According to HISS, interstitial O near the a-Al2O3/a-InGa3Zn2O8 interface (0.9 Å into the amorphous InGa3Zn2O8 from interface 2, bonded to 1 Al + 1 Ga + 1 O at charge +2, bonded to 1 Ga + 1 In + 1 Zn at charge -2) (remark: one site in one model; a metastable level in HSE06; the glass itself may hold the carrier; includes a wider rearrangement of the stack; the defect moves or rebonds away from this site; not converged with the cell's size; its depth differs with its charge; the same calculation in HSE06 missed its lab check) has a (0/-1) charge transition level above the a-InGa3Zn2O8 VBM of 2.94 eV.

At the HISS level, near-interfacial V_O in an amorphous HfO2/InGa3Zn2O8 bilayer, both layers amorphous (a-InGa3Zn2O8 side, 0.7 Å from interface 1, local coordination 1 Ga + 1 Hf + 1 Zn) (remark: one site in one model; one charge is only metastable; the glass itself may hold the carrier; a nearby site is lower; a lower state of another sort isn't counted; includes a wider rearrangement of the stack; not converged with the cell's size; a lower structure may be missing; the same calculation in HSE06 missed its lab check) shows a (+2/+1) charge transition level above the a-InGa3Zn2O8 VBM of 4.43 eV.